Computed values

We ran HSE06@PBE on mullite-type Al4Bi2O9 and found that its calculated band gap is 3.99 eV. When LiS (lithium persulfide) (P-62m) is calculated with HSE06@PBE, the calculated band gap is 1.08 eV.